RPBE//rev-vdW-DF2 gives the reaction Rh(CH2CHCHCH2)Cp(g) + 9 O2(g) → Rh(s) + 9 CO2(g) + 11/2 H2(g) (remark: this method missed its lab check, putting depositions too far uphill) a reaction energy (electronic) of -36.10 eV, a reaction free energy at 200 °C with each gas at 1 bar of -39.05 eV, a reaction free energy at 300 °C with each gas at 1 bar of -39.53 eV and a reaction free energy at 400 °C with each gas at 1 bar of -40.02 eV.

rev-vdW-DF2 gives the reaction TiBr4(g) + 3/2 SiH3Cl(g) → TiSi(s) + 1/2 SiHCl3(g) + 4 HBr(g) (remark: this method missed its lab check, putting depositions too far uphill) a reaction energy (electronic) of 3.05 eV, a reaction free energy at 200 °C with each gas at 1 bar of 1.86 eV, a reaction free energy at 300 °C with each gas at 1 bar of 1.63 eV and a reaction free energy at 400 °C with each gas at 1 bar of 1.40 eV.

r2SCAN+rVV10//rev-vdW-DF2 predicts that the reaction Ru(C6H6)(chd)(g) + SiCl4(g) + H2(g) → RuSi(s) + 2 C6H6(g) + 4 HCl(g) (chd: 1,3-cyclohexadiene) (remark: this method missed its lab check, putting depositions too far uphill) has a reaction energy (electronic) of 0.94 eV, a reaction free energy at 200 °C with each gas at 1 bar of -1.39 eV, a reaction free energy at 300 °C with each gas at 1 bar of -1.83 eV and a reaction free energy at 400 °C with each gas at 1 bar of -2.26 eV.

r2SCAN+rVV10//rev-vdW-DF2 predicts that the reaction MoO2(acac)2(g) + 11 H2O2(g) → Mo(s) + 10 CO(g) + 18 H2O(g) (acac: acetylacetonate) (remark: this method missed its lab check, putting depositions too far uphill) has a reaction energy (electronic) of -21.00 eV, a reaction free energy at 200 °C with each gas at 1 bar of -33.46 eV, a reaction free energy at 300 °C with each gas at 1 bar of -35.85 eV and a reaction free energy at 400 °C with each gas at 1 bar of -38.20 eV.

optB88-vdW//rev-vdW-DF2 predicts that the reaction Ir(cod)Cp(g) + 13/2 N2H4(g) → Ir(s) + 13 HCN(g) + 15 H2(g) (cod: 1,5-cyclooctadiene) (remark: this method missed its lab check, putting depositions too far uphill) has a reaction energy (electronic) of 13.69 eV, a reaction free energy at 200 °C with each gas at 1 bar of -4.46 eV, a reaction free energy at 300 °C with each gas at 1 bar of -7.38 eV and a reaction free energy at 400 °C with each gas at 1 bar of -10.35 eV.

rev-vdW-DF2 predicts that the reaction 4 CoAl(s) + [Al(N(CH3)2)3]2(g) → 6 AlN(s) + 4 Co(s) + 3 C(s) + 9 CH4(g) (remark: this method missed its lab check, putting depositions too far uphill) has a reaction energy (electronic) of -13.83 eV, a reaction free energy at 200 °C with each gas at 1 bar of -19.33 eV, a reaction free energy at 300 °C with each gas at 1 bar of -20.30 eV and a reaction free energy at 400 °C with each gas at 1 bar of -21.26 eV.

r2SCAN+rVV10//rev-vdW-DF2 predicts that the reaction NbH3Cp2(g) + 8 SiH3Cl(g) → NbSi2(s) + 2 cyclo[CH(SiH3)CHCHCHCH](g) + 4 SiCl2(g) + 21/2 H2(g) (remark: this method missed its lab check, putting depositions too far uphill) has a reaction energy (electronic) of 6.12 eV, a reaction free energy at 200 °C with each gas at 1 bar of 1.15 eV, a reaction free energy at 300 °C with each gas at 1 bar of 0.23 eV and a reaction free energy at 400 °C with each gas at 1 bar of -0.71 eV.

r2SCAN+rVV10//rev-vdW-DF2 gives the reaction Ru(C2H5)Cp(CO)2(g) + 5/2 N2H4(g) → Ru(s) + C2H4(g) + 5 HCN(g) + 2 CO(g) + 11/2 H2(g) (remark: this method missed its lab check, putting depositions too far uphill) a reaction energy (electronic) of 9.02 eV, a reaction free energy at 200 °C with each gas at 1 bar of 0.52 eV, a reaction free energy at 300 °C with each gas at 1 bar of -0.90 eV and a reaction free energy at 400 °C with each gas at 1 bar of -2.32 eV.

RPBE//rev-vdW-DF2 predicts that the reaction 7/2 [AlH(CH3)2]2(g) + TiF4(g) → TiAl2(s) + 4 Al(CH3)2F(g) + AlH2(CH3)(g) + 5 CH4(g) (remark: this method missed its lab check, putting depositions too far uphill) has a reaction energy (electronic) of -1.83 eV, a reaction free energy at 200 °C with each gas at 1 bar of -5.16 eV, a reaction free energy at 300 °C with each gas at 1 bar of -5.87 eV and a reaction free energy at 400 °C with each gas at 1 bar of -6.57 eV.

r2SCAN+rVV10//rev-vdW-DF2 gives the reaction 3/2 MoSi2(s) + Mo(N(CH3)2)4(g) → Si3N4(s) + 5/2 MoC(s) + H2(g) + 11/2 CH4(g) (remark: this method missed its lab check, putting depositions too far uphill) a reaction energy (electronic) of -11.42 eV, a reaction free energy at 200 °C with each gas at 1 bar of -14.95 eV, a reaction free energy at 300 °C with each gas at 1 bar of -15.54 eV and a reaction free energy at 400 °C with each gas at 1 bar of -16.13 eV.

optB88-vdW//rev-vdW-DF2 gives the reaction W(CH3)6(g) + 2 SiH3CH3(g) → WSi2(s) + C2H6(g) + 6 CH4(g) (remark: this method missed its lab check, putting depositions too far uphill) a reaction energy (electronic) of -7.70 eV, a reaction free energy at 200 °C with each gas at 1 bar of -9.41 eV, a reaction free energy at 300 °C with each gas at 1 bar of -9.83 eV and a reaction free energy at 400 °C with each gas at 1 bar of -10.24 eV.

rev-vdW-DF2 gives the reaction 4 [Al(N(CH3)2)3]2(g) + Ta(CH3)3Cl2(g) → Al3Ta(s) + 3 Al(N(CH3)2)2(CH3)(g) + 2 Al(N(CH3)2)2Cl(g) + 7 HN(CH3)2(g) + 7 CH3NCH2(g) (remark: this method missed its lab check, putting depositions too far uphill) a reaction energy (electronic) of 16.74 eV, a reaction free energy at 200 °C with each gas at 1 bar of 3.88 eV, a reaction free energy at 300 °C with each gas at 1 bar of 1.39 eV and a reaction free energy at 400 °C with each gas at 1 bar of -1.07 eV.

optB88-vdW//rev-vdW-DF2 gives the reaction 13/3 AlH3(N(CH3)3)(g) + TiBr4(g) → Al3Ti(s) + 4/3 AlBr3(g) + 13/3 N(CH3)3(g) + 13/2 H2(g) (remark: this method missed its lab check, putting depositions too far uphill) a reaction energy (electronic) of 0.18 eV, a reaction free energy at 200 °C with each gas at 1 bar of -3.93 eV, a reaction free energy at 300 °C with each gas at 1 bar of -4.73 eV and a reaction free energy at 400 °C with each gas at 1 bar of -5.53 eV.

optB88-vdW//rev-vdW-DF2 predicts that the reaction 2 Ni(tmeda)Cl2(g) + 4 SiHCl3(g) → Ni2Si(s) + 2 tmeda(g) + 3 SiCl4(g) + 4 HCl(g) (tmeda: tetramethylethylenediamine) (remark: this method missed its lab check, putting depositions too far uphill) has a reaction energy (electronic) of 0.29 eV, a reaction free energy at 200 °C with each gas at 1 bar of -2.00 eV, a reaction free energy at 300 °C with each gas at 1 bar of -2.41 eV and a reaction free energy at 400 °C with each gas at 1 bar of -2.83 eV.

RPBE//rev-vdW-DF2 gives the reaction 2 Ta(CH3)3Cl2(g) + 26/7 [AlH(CH3)2]2(g) → Ta2Al(s) + 17/7 Al(CH3)3(g) + 43/14 Al(CH3)2Cl(g) + 13/14 AlH(CH3)Cl(g) + 13/2 CH4(g) (remark: this method missed its lab check, putting depositions too far uphill) a reaction energy (electronic) of -5.42 eV, a reaction free energy at 200 °C with each gas at 1 bar of -9.73 eV, a reaction free energy at 300 °C with each gas at 1 bar of -10.67 eV and a reaction free energy at 400 °C with each gas at 1 bar of -11.58 eV.

r2SCAN+rVV10//rev-vdW-DF2 gives the reaction Co(CO)3(NO)(g) + Si2H6(g) → CoSi2(s) + 3 CO(g) + 3 H2(g) + NO(g) (remark: this method missed its lab check, putting depositions too far uphill) a reaction energy (electronic) of 1.87 eV, a reaction free energy at 200 °C with each gas at 1 bar of -1.30 eV, a reaction free energy at 300 °C with each gas at 1 bar of -1.90 eV and a reaction free energy at 400 °C with each gas at 1 bar of -2.49 eV.

rev-vdW-DF2 gives the reaction CoCp2(g) + 47/14 Al(CH3)3(g) → CoAl(s) + 33/14 Al(CH3)2Cp(g) + 25/7 CH4(g) (remark: this method missed its lab check, putting depositions too far uphill) a reaction energy (electronic) of -3.74 eV, a reaction free energy at 200 °C with each gas at 1 bar of -3.91 eV, a reaction free energy at 300 °C with each gas at 1 bar of -3.97 eV and a reaction free energy at 400 °C with each gas at 1 bar of -4.02 eV.

optB88-vdW//rev-vdW-DF2 predicts that the reaction Co(CO)3(NO)(g) → Co(s) + CO2(g) + 2 CO(g) + 1/2 N2(g) (remark: this method missed its lab check, putting depositions too far uphill) has a reaction energy (electronic) of -0.33 eV, a reaction free energy at 200 °C with each gas at 1 bar of -1.98 eV, a reaction free energy at 300 °C with each gas at 1 bar of -2.30 eV and a reaction free energy at 400 °C with each gas at 1 bar of -2.61 eV.

RPBE//rev-vdW-DF2 predicts that the reaction 12/13 Al3Ta(s) + AlH3(N(CH3)3)(g) → 9/13 Al4C3(s) + AlN(s) + 12/13 TaC(s) + 6 H2(g) (remark: this method missed its lab check, putting depositions too far uphill) has a reaction energy (electronic) of -1.43 eV, a reaction free energy at 200 °C with each gas at 1 bar of -5.05 eV, a reaction free energy at 300 °C with each gas at 1 bar of -5.58 eV and a reaction free energy at 400 °C with each gas at 1 bar of -6.13 eV.

r2SCAN+rVV10//rev-vdW-DF2 gives the reaction 13/2 CoSi(s) + Co(CO)3(NO)(g) → 15/4 Co2Si(s) + 1/4 Si3N4(s) + 2 SiO2(s) + 3 C(s) (remark: this method missed its lab check, putting depositions too far uphill) a reaction energy (electronic) of -13.62 eV, a reaction free energy at 200 °C with each gas at 1 bar of -11.89 eV, a reaction free energy at 300 °C with each gas at 1 bar of -11.56 eV and a reaction free energy at 400 °C with each gas at 1 bar of -11.22 eV.

r2SCAN+rVV10//rev-vdW-DF2 gives the reaction Ni(acac)2(g) + 3 H2(g) + 2 SiH4(g) → NiSi2(s) + 5 C2H4(g) + 4 H2O(g) (acac: acetylacetonate) (remark: this method missed its lab check, putting depositions too far uphill) a reaction energy (electronic) of -0.77 eV, a reaction free energy at 200 °C with each gas at 1 bar of -2.72 eV, a reaction free energy at 300 °C with each gas at 1 bar of -3.27 eV and a reaction free energy at 400 °C with each gas at 1 bar of -3.80 eV.

rev-vdW-DF2 gives the reaction of gaseous TiI₄ with 2 Si₂H₆(g) to give solid TiSi₂, 2 SiI₂(g) and 6 H₂(g) (remark: this method missed its lab check, putting depositions too far uphill) a reaction energy (electronic) of 2.01 eV, a reaction free energy at 200 °C with each gas at 1 bar of -0.99 eV, a reaction free energy at 300 °C with each gas at 1 bar of -1.55 eV and a reaction free energy at 400 °C with each gas at 1 bar of -2.11 eV.

optB88-vdW//rev-vdW-DF2 predicts that the reaction Ti(CH3)Cl3(g) + [AlCl3]2(g) + 7/2 H2(g) → TiAl(s) + Al(CH3)Cl2(g) + 7 HCl(g) (remark: this method missed its lab check, putting depositions too far uphill) has a reaction energy (electronic) of 8.42 eV, a reaction free energy at 200 °C with each gas at 1 bar of 6.61 eV, a reaction free energy at 300 °C with each gas at 1 bar of 6.23 eV and a reaction free energy at 400 °C with each gas at 1 bar of 5.86 eV.

r2SCAN+rVV10//rev-vdW-DF2 predicts that the reaction Rh(MeCp)(chd)(g) → Rh(s) + 33/4 C(s) + 15/4 CH4(g) (chd: 1,3-cyclohexadiene) (remark: this method missed its lab check, putting depositions too far uphill) has a reaction energy (electronic) of -5.11 eV, a reaction free energy at 200 °C with each gas at 1 bar of -6.86 eV, a reaction free energy at 300 °C with each gas at 1 bar of -7.19 eV and a reaction free energy at 400 °C with each gas at 1 bar of -7.49 eV.

optB88-vdW//rev-vdW-DF2 gives the reaction IrCl(CO)3(g) + SiH3CH3(g) → IrSi(s) + 3 CO(g) + H2(g) + CH3(g) + HCl(g) (remark: this method missed its lab check, putting depositions too far uphill) a reaction energy (electronic) of 2.74 eV, a reaction free energy at 200 °C with each gas at 1 bar of -0.05 eV, a reaction free energy at 300 °C with each gas at 1 bar of -0.57 eV and a reaction free energy at 400 °C with each gas at 1 bar of -1.08 eV.

r2SCAN+rVV10//rev-vdW-DF2 gives the reaction 9 NiSi2(s) + Ni(tmeda)Cl2(g) → 1/2 Si3N4(s) + 10 NiSi(s) + 6 SiC(s) + 1/2 SiCl4(g) + 8 H2(g) (tmeda: tetramethylethylenediamine) (remark: this method missed its lab check, putting depositions too far uphill) a reaction energy (electronic) of -6.21 eV, a reaction free energy at 200 °C with each gas at 1 bar of -11.88 eV, a reaction free energy at 300 °C with each gas at 1 bar of -12.68 eV and a reaction free energy at 400 °C with each gas at 1 bar of -13.50 eV.

r2SCAN+rVV10//rev-vdW-DF2 predicts that the reaction 2 Ni(EtCp)2(g) + 3 Al(CH3)3(g) → Ni2Al3(s) + 4 cyclo[C(CHCH3)CHCHCHCH](g) + 9/2 C2H4(g) + 13/2 H2(g) (remark: this method missed its lab check, putting depositions too far uphill) has a reaction energy (electronic) of 6.21 eV, a reaction free energy at 200 °C with each gas at 1 bar of -0.58 eV, a reaction free energy at 300 °C with each gas at 1 bar of -1.73 eV and a reaction free energy at 400 °C with each gas at 1 bar of -2.88 eV.

RPBE//rev-vdW-DF2 predicts that the reaction 3 Rh(CH2CHCH2)(CO)2(g) + 8 SiH2I2(g) → Rh3Si4(s) + 4 SiI4(g) + 3 CH3CHCH2(g) + 6 CO(g) + 13/2 H2(g) (remark: this method missed its lab check, putting depositions too far uphill) has a reaction energy (electronic) of -2.04 eV, a reaction free energy at 200 °C with each gas at 1 bar of -6.62 eV, a reaction free energy at 300 °C with each gas at 1 bar of -7.52 eV and a reaction free energy at 400 °C with each gas at 1 bar of -8.42 eV.

r2SCAN+rVV10//rev-vdW-DF2 predicts that the reaction 5 PtSi(s) + Pt(PF3)4(g) → 2 Pt2Si(s) + 2 PtP2(s) + 3 SiF4(g) (remark: this method missed its lab check, putting depositions too far uphill) has a reaction energy (electronic) of -10.92 eV, a reaction free energy at 200 °C with each gas at 1 bar of -11.92 eV, a reaction free energy at 300 °C with each gas at 1 bar of -12.11 eV and a reaction free energy at 400 °C with each gas at 1 bar of -12.29 eV.

r2SCAN+rVV10//rev-vdW-DF2 gives the reaction Ru(chd)(CO)3(g) + 6 AlH3(N(CH3)3)(g) → RuAl6(s) + C6H6(g) + 6 N(CH3)3(g) + 3 CO(g) + 10 H2(g) (chd: 1,3-cyclohexadiene) (remark: this method missed its lab check, putting depositions too far uphill) a reaction energy (electronic) of 0.71 eV, a reaction free energy at 200 °C with each gas at 1 bar of -7.73 eV, a reaction free energy at 300 °C with each gas at 1 bar of -9.33 eV and a reaction free energy at 400 °C with each gas at 1 bar of -10.93 eV.